DFT results

Formula; Symmetry; Case; Theory; Remark; Result
rhombohedral LaAlO3; R-3c; vacancy of La, charge -3, atom: O with 2 Al at 1.86 to 1.87 Å and 3 La at 2.59 to 2.66 Å, 2.7 Å from the defect; r²SCAN ΔSCF; such values missed their lab check; "O 1s binding energy shift with respect to the pristine bulk -0.59 eV; initial-state O 1s binding-energy shift with respect to the pristine crystal -0.69 eV; screening contribution to the O 1s binding-energy shift with respect to the pristine crystal 0.10 eV"
the aqueous equilibrium [Ga(H2O)6]³⁺ + C2H3N ⇌ [Ga(C2H3N)(H2O)5]³⁺ + H2O; -; ligand, in any protonation state: acetonitrile; PBE0-D3(BJ)/SMD//B3LYP-D4 with no outer waters; "the same calculation in ωB97M-V/SMD missed its lab check; the method's mean absolute error on like measurements is 8.8 log units"; log10 of the complex formation constant at 25 °C -1.8
isolated Cl⁰–Tc⁰ atom pair; -; for the lowest-energy unrestricted determinant found; scalar-relativistic PBE0; unlike r2SCAN's; "twice the total spin projection (2S_z) at 1.3 Å 0.00; twice the total spin projection (2S_z) at 1.4 Å 2"
amorphous SiO2 with a surface OH density of 4.1 nm⁻²; -; "band of the rock of CH3 bonded to N (mixed with the antisymmetric deformation of CH3 bonded to N; the highest in wavenumber of 4 such; one mode per cell) at the reacting site after the step O-H* + O-Hf(C5H5)(NMe2)2* → (O)2Hf(C5H5)(NMe2)* + HNMe2 (earlier: HfCp(NMe2)3 binds at O-H and loses NMe2 as HNMe2), cell area 1.5 nm²"; r²SCAN+rVV10; "not checked against measurements; one small patch, and a learned potential made the glass; the product may have lower forms"; IR intensity per cell with the field normal to the surface 1.3 km/mol
Mg-doped monoclinic HfO2 (P21/c) with Mg on 3.12% of cation sites and charge-compensating vacancies on 1.56% of O sites; -; film constrained in plane to the (111) net of the polar phase, biaxially strained by +3%, own lowest-energy orientation, alloy modeled by one Hf31MgO63 SQS; HSE06 on r²SCAN+rVV10 geometries; not checked against measurements; energy referenced to the polar Pca21 film -42.7 meV per formula unit
in-layer S interstitial in free-standing 2H Janus MoSSe monolayer; -; -; r²SCAN+rVV10; -; preferred charge state when the Fermi level lies at the middle of the band gap 0.00 e
the gas-phase dissociative electron attachment e⁻ + PdO(OH) → Pd(OH) + O⁻; -; -; B2GP-PLYP-D3(BJ)//ωB97X-D3(BJ); not checked against measurements; 0 K thermochemical threshold energy 1.16 eV
CH on Co/Si-terminated CoSi(100) with 13.7 preadsorbed Si atoms per nm²; -; surface cell area 1.17 nm²; rev-vdW-DF2; -; "Bader net charge Q_ads -1.92 e; adsorption-induced work function shift Δφ -0.13 eV; highest-frequency harmonic mode of the adsorbate 2984 cm-1"
isolated H⁰–Pd⁰ atom pair; -; lowest-energy state found, with respect to the isolated atoms; scalar-relativistic PBE0; not checked against measurements; "E_int at R = 0.05 Å 8670.7 eV; E_int at R = 0.07 Å 5417.5 eV; E_int at R = 0.1 Å 3155.7 eV; E_int at R = 0.125 Å 2180.4 eV; E_int at R = 0.15 Å 1581.1 eV; E_int at R = 0.2 Å 927.9 eV"
O-precovered Ru(0001) (0.25 ML, hcp sites, 2×2); -; "Br atom (bonded to 3 Ru of the surface; one of 2 alike) of reacted Br2 (split into 2 × Br (on Ru)), surface coverage 0.99 nm⁻²"; r²SCAN+rVV10; other products may be lower; "closest Br–Ru contact distance to the surface 2.58 Å; longest Br–Ru(surf) bond length 2.65 Å; height z (z = 0 at the top heavy atom of the adsorbate-free surface) 1.0 Å"
B32 LiIn; -; structure optimized with r2SCAN; r²SCAN + spin-orbit coupling + Boltzmann transport with a constant mean free path; "the same calculation in r2SCAN missed its lab check; the lattice has imaginary phonons at 295 K in one or more functionals; the mean Hall coefficient's sign depends on the scattering that is assumed"; ordinary R_H (295 K, B → 0) -4.24 ×10⁻¹⁰ m³/C
pristine Mo(110); -; "surface Mo atom (bonded to 10 Mo, and to C and Al of the adsorbate; 0.2 Å above the adsorbate-free surface's top heavy atom) beside the adsorbed product of the step AlMe3 → AlMe2* + Me*, surface coverage 0.89 nm⁻²"; r²SCAN on r²SCAN+rVV10 geometries; the product may have lower forms; "Bader effective charge of molybdenum in the ground state 0.19 e; final-state Bader charge of Mo, including the core-hole charge -0.27 e"
amorphous In-Ga mixed oxide with a molar In-to-Ga ratio of 1:2; -; "O atom (bonded to 3 Ga; 2.71 Å from the defect) at an O vacancy holding one H (charge -1; as H on metal; the missing O was bonded to 4 Ga; nearest metals Ga at 1.7 Å, Ga at 2.0 Å, Ga at 2.2 Å, Ga at 2.2 Å and Ga at 3.3 Å)"; r2SCAN meta-GGA; "such values missed their lab check; a learned potential made the glass; it may ionize in a larger cell; metals trap two of the electrons, and in HSE06 such forms are almost never as stable as charge +1"; "C_Q (e²qQ/h) of ¹⁷O 6.55 MHz; quadrupolar asymmetry parameter η_Q 0.51"
surface reaction Co(acac)2(ads) + H(ads) → Co(acac)(ads) + Hacac(ads) on Co(0001); -; Hacac: acetylacetone (enol), acac: acetylacetonate; r²SCAN+rVV10//rev-vdW-DF2; "the same calculation in rev-vdW-DF2 missed its lab check; its magnetic state may differ from rev-vdW-DF2's; only an estimate, as no saddle converged"; E_a relative to separately adsorbed reactants 1.54 eV
isolated Ru adatom at the A step of stepped Ni(111) (square microfacet); -; -; transition-state theory on r²SCAN+rVV10 with RPBE's prefactor; "this method missed its lab check on barriers; only a scale, as the barrier is under 3 kT"; "terrace hopping rate per path at 25 °C 2.2e+11 s⁻¹; terrace hopping rate per path at 100 °C 3.4e+11 s⁻¹; terrace hopping rate per path at 250 °C 5.8e+11 s⁻¹; terrace hopping rate per path at 400 °C 7.7e+11 s⁻¹"
amorphous Ga-Zn mixed oxide with a molar Ga-to-Zn ratio of 1:1; -; "O atom (bonded to 2 Ga and 1 Zn; 2.84 Å from the defect) at an O vacancy (charge 0; the missing O was bonded to 3 Ga; nearest metals Ga at 1.5 Å, Ga at 1.7 Å, Ga at 2.7 Å, Zn at 3.1 Å and Zn at 3.2 Å)"; r2SCAN meta-GGA; "not checked against measurements; a learned potential made the glass; with the core hole its sign may differ"; "O 1s binding energy shift without final-state effects, relative to the O average in the defect-free film -0.09 eV; defect-induced initial-state shift in the O 1s binding energy of the same atom -0.36 eV"